First-principles data

Q: What does r2SCAN give for Al2 Si1 Zr1 (Pmma, no. 51)?
A: The elastic shear modulus is 61 GPa and the Young's modulus of elasticity is 153 GPa.

Task: estimate the r2SCAN result for Be1 Cs1 Nb1 Se4 (I-4, no. 82).
Answer: elastic shear modulus 9 GPa and Young's modulus of elasticity 22 GPa

Task: estimate the r2SCAN result for Hf2GeSiAs2 (P-4m2).
Answer: elastic shear modulus 80 GPa and Young's modulus of elasticity 199 GPa

Task: estimate the r2SCAN result for Lu2 Mn1 Si4 (Amm2, no. 38).
Answer: elastic shear modulus 63 GPa and Young's modulus of elasticity 152 GPa

Task: estimate the r2SCAN+rVV10 result for W2MoTe6 (Cm).
Answer: elastic shear modulus 28 GPa and Young's modulus of elasticity 67 GPa

Q: What does r2SCAN give for α-PbTeO3?
A: The elastic shear modulus is 16 GPa and the Young's modulus of elasticity is 39 GPa.

Task: estimate the r2SCAN+D4 result for GeSiSe3 (C2/m).
Answer: elastic shear modulus 16 GPa and Young's modulus of elasticity 38 GPa

Q: What does r2SCAN give for Ta5NbC6 (C2/m)?
A: The elastic shear modulus is 229 GPa and the Young's modulus of elasticity is 559 GPa.

Q: What does PBEsol give for Ba3GeO (Pnma)?
A: The elastic shear modulus is 22 GPa and the Young's modulus of elasticity is 55 GPa.

Task: estimate the r2SCAN result for K2CuVSe4 (Fddd).
Answer: elastic shear modulus 8 GPa and Young's modulus of elasticity 21 GPa

Task: estimate the r2SCAN+rVV10 result for KBa2BiI2 (R-3m).
Answer: elastic shear modulus 10 GPa and Young's modulus of elasticity 25 GPa

Task: estimate the r2SCAN result for Al2 Ba1 O6 Zr1 (P-1, no. 2).
Answer: elastic shear modulus 47 GPa and Young's modulus of elasticity 121 GPa

Task: estimate the r2SCAN result for Ca1 Re8 Ru47 (P-6m2, no. 187).
Answer: elastic shear modulus 192 GPa and Young's modulus of elasticity 481 GPa

Task: estimate the r2SCAN+rVV10 result for Be4 Se3 Te1 (Pmm2, no. 25).
Answer: elastic shear modulus 53 GPa and Young's modulus of elasticity 128 GPa

Task: estimate the r2SCAN+rVV10 result for As5 Sn4 Sr3 (P-3m1, no. 164).
Answer: elastic shear modulus 31 GPa and Young's modulus of elasticity 77 GPa

Q: What does r2SCAN+U+rVV10 give for Cs1 K1 Mo3 O10 (Pnma, no. 62)?
A: The elastic shear modulus is 23 GPa and the Young's modulus of elasticity is 55 GPa.

Q: What does r2SCAN give for Zr2GeSiSe2 (Immm)?
A: The elastic shear modulus is 66 GPa and the Young's modulus of elasticity is 165 GPa.

Task: estimate the r2SCAN+rVV10 result for As1 Cs1 Ge2 P2 Si1 (C2/m, no. 12).
Answer: elastic shear modulus 17 GPa and Young's modulus of elasticity 41 GPa

Task: estimate the r2SCAN+rVV10 result for S2 Se1 Y2 (Immm, no. 71).
Answer: elastic shear modulus 28 GPa and Young's modulus of elasticity 72 GPa

Q: What does r2SCAN give for C1 Co1 Mn4 Sb4 (I4/m, no. 87)?
A: The elastic shear modulus is 24 GPa and the Young's modulus of elasticity is 62 GPa.

Q: What does r2SCAN give for Al2 Mg1 O4 (P2_13, no. 198)?
A: The elastic shear modulus is 115 GPa and the Young's modulus of elasticity is 290 GPa.
In experiments on Al2 Mg1 O4 (cubic, Fd-3m), the Young's modulus is 271 GPa (polycrystal, 293 K). In experiments on Al2 Mg1 O4 (spinel, Fd-3m), the shear modulus is 107.2 GPa (single crystal, 298 K, Hill average from single-crystal elastic constants, ultrasonic pulse).

Q: What does r2SCAN give for LaCu4Ga (Cmmm)?
A: The elastic shear modulus is 42 GPa and the Young's modulus of elasticity is 111 GPa.

Q: What does r2SCAN give for Mo2 Nb1 Re1 Ru1 Ti2 (Pnma, no. 62)?
A: The elastic shear modulus is 117 GPa and the Young's modulus of elasticity is 300 GPa.

Q: What does r2SCAN give for V2Fe3Co4Pd9 (P4/mmm)?
A: The elastic shear modulus is 75 GPa and the Young's modulus of elasticity is 199 GPa.